hybrid DFT (HSE06) predicts that rhombohedral Ga₅InSb₆ (R3, rhombohedral) ((0001) in-plane biaxial strain of -1%) has a theoretical direct band gap of 0.595 eV, an elastic strain energy of 2.663 meV/atom and an average in-plane stress (tensile positive) of -1.295 GPa.
DFT (LDA) gives ScGaAl2N4 (P3m1) (-1.5% uniaxial strain along [0001], other dimensions held) a theoretical direct band gap of 3.088 eV.